| Compound | Space group | Case | Method | Calculated minimum direct band gap [eV] |
|---|---|---|---|---|
| HgSnS2 | P63mc | - | PBE0 | 2.279 |
| rhombohedral ordered CdS₀.₂Se₀.₈ | No. 160 | - | PBEsol | 0.505 |
| orthorhombic GaAl₂As₃ | No. 44 | at 3 GPa | B3PW91 | 2.873 |
| trigonal BaHfV₂O₈ | No. 164 | - | HSE06 | 4.723 |